Computed values

Task: estimate the r2SCAN meta-GGA result for Al5O3N3 (space group P31m).
Answer: net moment 0.00 μB/atom

Q: What does r²SCAN+rVV10 give for Ac2TeSe (space group I41/amd)?
A: The net moment is 0.00 μB/atom.

Q: What does r2SCAN meta-GGA give for IrGe2 (space group I41/acd)?
A: The net moment is 0.00 μB/atom.

Task: estimate the r2SCAN meta-GGA result for SrCuZnGaS4 (space group Cc).
Answer: net moment 0.00 μB/atom

Q: What does r2SCAN meta-GGA give for KFe4B4 (space group P4_2/n)?
A: The net moment is 0.00 μB/atom.

Task: estimate the r2SCAN meta-GGA result for V2Mn (space group P-3m1).
Answer: net moment 0.00 μB/atom

Task: estimate the r2SCAN meta-GGA result for chalcopyrite AgAlS2.
Answer: net moment 0.00 μB/atom

Task: estimate the BEEF-vdW result for CaTbTl2 (space group P4/mmm) (remark: 4f moments left out).
Answer: net moment 0.00 μB/atom

Q: What does r²SCAN+rVV10 give for Ba4Sc8Ru3RhSb4 (space group Cmmm)?
A: The net moment is 0.00 μB/atom.

Q: What does r²SCAN+rVV10 give for CaBi2Te4 (space group R-3m)?
A: The net moment is 0.00 μB/atom.

Q: What does HSE06 hybrid DFT give for Ti2GeO6 (space group Fddd)?
A: The net moment is 0.00 μB/atom.

Task: estimate the r²SCAN+rVV10 result for Ba2CaO2I2 (space group I4/mmm).
Answer: net moment 0.00 μB/atom